First-principles data

yttrium replacing hafnium paired with a vacancy of oxygen at the 180-degree domain wall on (010) in polar orthorhombic (Pca21) HfO2, Pbca-like DW, reversed tetragonal mode, in-register polar layers, q = +1, pair at nonpolar parent positions (0, 0, 0) and (0.25, -0.25, -0.25), O site (CN = 3), A_DW = 53 Å² per pair by LDA on r2SCAN+rVV10 geometries (remark: not checked against measurements; the defect partly reverses its neighbours; the defect changes its form as the wall passes; uncorrected for its images' field, which can attract the wall) -> size of its energy difference between the two domains 0.120 eV
vacancy of O at the head-to-tail 90° domain wall on (011) in polar orthorhombic (Pca21) HfO2, a twin that exchanges b and c, by the operation (a,c,b), charge 0, defect at (0.25, 0.75, 0.75) of the non-polar parent's cell, 3-fold O site, one defect per 74 Å² of wall by LDA on r2SCAN+rVV10 geometries (remark: not checked against measurements) -> size of its energy difference between the two domains 0.002 eV
La in place of Al at the 180° domain wall on (10-10) in wurtzite AlN, the zigzag inversion boundary IDB*, charge 0, one defect per 93 Å² of wall by r2SCAN+rVV10 (remark: not checked against measurements) -> size of its energy difference between the two domains 0.000 eV
Y_Hf–V_O complex at the head-to-tail 90° (011) domain wall in orthorhombic Pca21 Hf0.5Zr0.5O2, a twin that exchanges b and c, by the operation (a,c,b), cations ordered in planes that alternate along a, charge +1, defect at (0, 0, 0) and (0.25, -0.25, -0.25) of the non-polar parent's cell, 3-fold O site, one defect per 75 Å² of wall by LDA on r2SCAN+rVV10 geometries (remark: not checked against measurements; the periodic cell distorts the wall's potential step; uncorrected for its images' field, which can attract the wall) -> size of its energy difference between the two domains 0.001 eV
La_Zr at the 180° domain wall on (010) in polar orthorhombic ZrO2 (space group Pca2_1), wall without tetragonal-mode reversal or polar-layer shift, one q = -1 defect per 54 Å² of wall, located at (0, 0, 0) in the non-polar parent cell by LDA on r2SCAN+rVV10 geometries (remark: not checked against measurements; uncorrected for its images' field, which can attract the wall) -> size of its energy difference between the two domains 0.001 eV
hydrogen ion (proton) bound to O at the 180° ferroelectric domain wall on (010) in polar orthorhombic (Pca2₁) ZrO2, defect of charge +1 at the 3-coordinated O site (0.25, 0.75, 0.25) in paraelectric parent coordinates, one per 54 Å² of wall, tetragonal pattern unreversed, polar layers unshifted by LDA on r2SCAN+rVV10 geometries (remark: not checked against measurements; the proton changes its anion as the wall passes; uncorrected for its images' field, which can attract the wall) -> size of its energy difference between the two domains 0.008 eV
La in place of Hf paired with a vacancy of O at the 180° domain wall on (100) in polar orthorhombic (Pca21) Hf0.5Zr0.5O2, with the tetragonal pattern reversed and the polar layers in register, cations ordered in planes that alternate along c, charge +1, defect at (0, 0, 0) and (0.25, -0.25, 0.25) of the non-polar parent's cell, 3-fold O site, one defect per 51 Å² of wall by r2SCAN on r2SCAN+rVV10 geometries (remark: not checked against measurements; the defect changes its form as the wall passes; the defect's form is only metastable; uncorrected for its images' field, which can attract the wall) -> size of its energy difference between the two domains 0.009 eV
a vacancy of O at the 180° domain wall on (100) in polar orthorhombic (Pca21) ZrO2, with the tetragonal pattern reversed and the polar layers in register, charge +2, defect at (0.25, 0.25, 0.25) of the non-polar parent's cell, 4-fold O site, one defect per 51 Å² of wall by r2SCAN on r2SCAN+rVV10 geometries (remark: not checked against measurements; uncorrected for its images' field, which can attract the wall) -> size of its energy difference between the two domains 0.000 eV
H in place of O at the 180° domain wall on (100) in polar orthorhombic (Pca21) Hf0.5Zr0.5O2, with the tetragonal pattern reversed and the polar layers in register, cations ordered in planes that alternate along c, charge +1, defect at (0.25, 0.75, 0.25) of the non-polar parent's cell, 3-fold O site, one defect per 51 Å² of wall by PBEsol on r2SCAN+rVV10 geometries (remark: not checked against measurements; the two domains differ here, though by symmetry they shouldn't; uncorrected for its images' field, which can attract the wall) -> size of its energy difference between the two domains 0.052 eV
N substituting for O at a (011)-oriented head-to-tail 90° domain wall in ferroelectric orthorhombic Hf0.5Zr0.5O2 (Pca21), a twin that exchanges b and c, by the operation (a,c,b), cations ordered in planes that alternate along a, charge -1, defect at (0.25, 0.75, 0.75) of the non-polar parent's cell, 3-fold O site, one defect per 75 Å² of wall by r2SCAN on r2SCAN+rVV10 geometries (remark: not checked against measurements; the periodic cell distorts the wall's potential step; uncorrected for its images' field, which can attract the wall) -> size of its energy difference between the two domains 0.002 eV
aluminum replacing hafnium paired with a vacancy of oxygen at the 180-degree domain wall on (010) in polar orthorhombic (Pca21) HfO2, DW with no tetragonal-mode reversal or polar-layer shift, charge state +1, complex at (0, 0, 0) and (-0.25, -0.25, 0.25) of the nonpolar parent, 3-coordinate O site, 53 Å² of DW per complex by PBEsol on r2SCAN+rVV10 geometries (remark: not checked against measurements; uncorrected for its images' field, which can attract the wall) -> size of its energy difference between the two domains 0.035 eV
Al_Hf at the 180° domain wall on (100) in polar orthorhombic Hf0.5Zr0.5O2 (space group Pca2_1), tetragonal pattern preserved, polar layers aligned, layered cation ordering alternating along c, charge state -1, defect at (0, 0, 0) in the nonpolar parent cell, one defect per 51 Å² of wall area by LDA on r2SCAN+rVV10 geometries (remark: not checked against measurements; the two domains differ here, though by symmetry they shouldn't; uncorrected for its images' field, which can attract the wall) -> size of its energy difference between the two domains 0.031 eV
Ge_Zr at the 180° domain wall on (010) in polar orthorhombic ZrO2 (space group Pca2_1), wall without tetragonal-mode reversal or polar-layer shift, one q = 0 defect per 54 Å² of wall, located at (0, 0, 0) in the non-polar parent cell by PBEsol on r2SCAN+rVV10 geometries (remark: not checked against measurements) -> size of its energy difference between the two domains 0.000 eV
yttrium replacing zirconium paired with a vacancy of oxygen at the 180-degree domain wall on (010) in polar orthorhombic (Pca21) ZrO2, DW with no tetragonal-mode reversal or polar-layer shift, charge state +1, complex at (0, 0, 0) and (-0.25, -0.25, -0.25) of the nonpolar parent, 3-coordinate O site, 54 Å² of DW per complex by LDA on r2SCAN+rVV10 geometries (remark: not checked against measurements; the defect's form is only metastable; uncorrected for its images' field, which can attract the wall) -> size of its energy difference between the two domains 0.087 eV
Gd_Hf at the 180° domain wall on (100) in polar orthorhombic HfO2 (space group Pca2_1), wall without tetragonal-mode reversal or polar-layer shift, one q = -1 defect per 51 Å² of wall, located at (0, 0, 0) in the non-polar parent cell by LDA on r2SCAN+rVV10 geometries (remark: not checked against measurements; uncorrected for its images' field, which can attract the wall) -> size of its energy difference between the two domains 0.004 eV
a vacancy of O at the 180° domain wall on (100) in polar orthorhombic (Pca21) Hf0.5Zr0.5O2, with the tetragonal pattern reversed and the polar layers in register, cations ordered in planes that alternate along c, charge +2, defect at (0.25, 0.25, 0.25) of the non-polar parent's cell, 4-fold O site, one defect per 51 Å² of wall by r2SCAN on r2SCAN+rVV10 geometries (remark: not checked against measurements; uncorrected for its images' field, which can attract the wall) -> size of its energy difference between the two domains 0.062 eV